r2SCAN+rVV10 gives RhCuCs2Br6 [#225] a formation enthalpy of -1.1 eV/atom. DFT (r2SCAN) predicts that IrCo3Mn2Si2 [#115] has an average volume per atom of 12 A^3/atom. r2SCAN+rVV10 predicts that Pb3SrS4 [#221] has a lowest zone-center optical phonon frequency of 40 cm-1 and a highest zone-centre phonon wavenumber with the longitudinal-optical (LO) correction of 249 cm-1. hybrid DFT (HSE06) gives KBe2H5 [C2/c] a magnetization M of 0.0 μ_B/atom. hybrid DFT (HSE06) gives ZnNa2H4 [#82] a theoretical Eg (direct) of 5.21 eV. RPBE against the same mixture gives La2SbAs [#166] (compare: mixture) an E_RPBE(compound) − E_RPBE(competing-phase mixture) of 14 meV/atom. DFT (r2SCAN) gives InPd2Zr2 [#127] a magnetization M of 0.0 μ_B/atom. DFT (r2SCAN) gives Ta4Ag2O11 [#5] a crystallographic density Dx of 8.95 g/cm3, an energy relative to competing phases of 25 meV/atom and a cohesive energy (E_coh) of 6.62 eV/atom. DFT (r2SCAN) predicts that Ti4H3 [#141] has a magnetization M of 0.0 μ_B/atom. r2SCAN+rVV10 gives germanium(IV) sulfide [#137] a magnetization M of 0.0 μ_B/atom. DFT (r2SCAN) predicts that LaFe3N4 [I-42m] has a crystallographic density Dx of 6.06 g/cm3, a cohesive energy (E_coh) of 5.06 eV/atom and a density of states at the Fermi level of 0.185 per eV per atom. DFT-PBE gives FeNiKF6 [#131] a theoretical band gap Eg of 0.5 eV.